DFT results

Q: What does GGA-PBEsol give for EuPd5 in P6/mmm (on the lattice of EuNi5)?
A: The mean distance to the nearest neighbour is 2.469 Å and the mean distance from the Pd site to its first shell of neighbours is 2.412 Å.